DFT results

At the r2SCAN with HSE06 band edges level, Zr incorporated on the Hf sublattice (Zr_Hf) in K2HfH6 [P-62m] (atomic chemical potentials pinned by the products of host decomposition) (remark: further charges may be stable) shows a formation energy with Fermi level in mid gap of 0.36 eV.
According to r²SCAN, the (010) surface of Dy2Al3Si2 [C2/m] (ending in Dy2Al3Si2 over Dy2Al3Si2) has a work function of 3.93 eV.
According to r²SCAN, the (100) surface plane of CuMo3S4 [P-1] (S termination above Cu) has a surface energy of 0.43 J/m2.
According to HSE06, the (010) surface of WMoSe4 [Cmm2] (ending in 2 Se over WMo, from the bulk band edges) has an ionization energy of 5.33 eV.
According to r2SCAN with HSE06 band edges, interstitial Zn in smithsonite (ZnCO3) [R-3c] (remark: further charges may be stable) has a transition level above valence band (+2/+1) of 3.21 eV, a transition level below conduction band (+2/+1) of 2.61 eV, a transition level above valence band (+1/0) of 3.76 eV and a transition level below conduction band (+1/0) of 2.06 eV.
According to r2SCAN+rVV10, the (01-11) surface of Mg3BiSb [P3m1] (ending in Sb over Mg, from the bulk band edges) has an electron affinity of 4.62 eV.
According to r2SCAN+rVV10, the (100) surface plane of AgSb2F12 [P-1] (F termination above 2 F) has a tensile surface stress averaged over directions of 0.2 N/m.
According to r²SCAN, the (10-10) surface of ScRu6P4 [P-6m2] (ending in half a plane of Ru over 2 P) has a work function of 4.44 eV.
At the r2SCAN+rVV10 with HSE06 band edges level, K on the Bi site (K_Bi) in beta-KBiS2 (remark: further charges may be stable) shows a unpaired electrons (charge -1) of 1 and a unpaired electrons (charge -2) of 0.00.
According to r²SCAN, the (001) surface plane of Pd2Pt2SeS3 [P-4m2] (Pd termination above S and, on the other side, Se termination above Pd) has a mean surface energy of 0.99 J/m² and a mean tensile surface stress averaged over directions of 0.5 N/m.
At the r2SCAN with HSE06 band edges level, a missing N atom (v_N) in Sr7GeN6 [Pbcn] (defect on 8d at 0.04, 0.4, 0.36, atomic chemical potentials from the phases the material would decompose to) (remark: further charges may be stable) shows a formation energy with Fermi level at valence band top (charge +3) of -2.17 eV, a formation energy with Fermi level at valence band top (charge +2) of -1.65 eV, a formation energy with Fermi level at valence band top (charge +1) of -0.76 eV and a formation energy with Fermi level at valence band top (charge 0) of 1.39 eV.
At the r2SCAN with HSE06 band edges level, a missing Cd atom (v_Cd) in Cd2GeSiP4 [I-4] (2c lattice site at (0, 0.5, 0.25) in reduced coordinates) (remark: further charges may be stable) shows a transition level above valence band (+4/+2) of 0.04 eV, a transition level below conduction band (+4/+2) of 2.05 eV, a transition level above valence band (+2/-2) of 0.39 eV and a transition level below conduction band (+2/-2) of 1.70 eV.